Calculated properties

MACE-MPA-0+D3(BJ) (machine-learned potential) gives CaHfN2 (space group No. 122) (remark: doubtful: it relaxed to a cell whose proportions differ from the given one's by over 8%) a volume of 16.4 Å³/atom.
DFT (r2SCAN) gives FeBiO4 (space group No. 65) a volume of 12.1 Å³/atom.